Computed values

r²SCAN+U gives tetragonal Sr₂FeAlO₆ [P4/mmm, no. 123] a Sr 4d PDOS at E_F (states/eV/Sr atom) of 0.026, a Fe 3d PDOS at E_F (states/eV/Fe atom) of 0.096, an Al 3p PDOS at E_F (states/eV/Al atom) of 0.006 and an O 2p PDOS at E_F (states/eV/O atom) of 0.42.

r2SCAN gives monoclinic IrSe₂ [C2/m, no. 12] a ΔE_f of -0.39 eV per atom.

HSE06 predicts that tetragonal Rb₂BaTa₂O₇ [I4/mmm, no. 139] has a calculated band gap E_g of 3.59 eV.

r²SCAN+U predicts that orthorhombic Mg₁₄ZnCoO₁₆ [Pmmm, no. 47] has a minimum Mg–O interatomic distance of 2.08 Å, a minimum Co–O interatomic distance of 2.11 Å and a minimum Zn–O interatomic distance of 2.11 Å.

r2SCAN predicts that trigonal K₃LaSb₂O₆ [P3̄m1, no. 164] has an energy separation ΔE to the next valence band of 0.45 eV.

r2SCAN predicts that tetragonal ordered Cs₀.₇₅Rb₀.₂₅F [I4/mmm, no. 139] has a calculated minimum direct energy gap of 6.11 eV.

r2SCAN gives orthorhombic BaSrSiO₄ [P2₁2₁2₁, no. 19] a bulk modulus K of 87 GPa.

r2SCAN gives AgCuAsS4 [I-4] an Ag 4d PDOS at E_F (states/eV/Ag atom) of 0.45, a Cu 3d PDOS at E_F (states/eV/Cu atom) of 0.91, an As 4s PDOS at E_F (states/eV/As atom) of 0.012, an As 4p PDOS at E_F (states/eV/As atom) of 0.028 and a S 3p PDOS at E_F (states/eV/S atom) of 0.68.

r²SCAN+rVV10 predicts that monoclinic C₇H₆O₅ [P2₁/c, no. 14] has a calculated band gap E_g of 2.80 eV.

r²SCAN+rVV10 gives tetragonal Na₄HfTe₄ [I4̄2m, no. 121] a calculated band gap E_g of 2.41 eV.

r²SCAN+U gives monoclinic Sr₂CoWO₆ [C2/m, no. 12] an abs(C_Q) for Co of 105 MHz, a highest pure quadrupole resonance frequency of cobalt of 22.5 MHz, a tungsten electric field gradient (V_zz) of 2.55 ×10²¹ V/m² and a W quadrupolar asymmetry parameter η_Q of 0.50.

r²SCAN+rVV10 shifted to the HSE06 gap predicts that C20H20CuN10O8 [P-1] has a direct-transition absorption onset at α = 1 × 10⁴ cm⁻¹ of 3.31 eV, a calculated onset–gap separation (E_onset − E_gap) of 0.02 eV, a direct-transition absorption onset at α = 10 × 10⁴ cm⁻¹ of 5.72 eV, a direct absorption coefficient at 589 nm of 0.00 per μm and a limiting efficiency of a 0.5-micrometre-thick solar cell based on the direct absorption spectrum of 0.7 %.